Computed values

According to MACE-MPA-0 (machine-learned potential), V6GaFe (Pm-3) has a lowest q = 0 optical phonon frequency ν_opt (minus sign if imaginary) of 81.42 cm-1.